Calculations on DEZ adsorbed on the clean Cu(100) surface (coverage 0.99 per nm², intact) with vdW-DF2 yield a shortest Zn_ads–Cu_surf bond distance of 2.75 Å.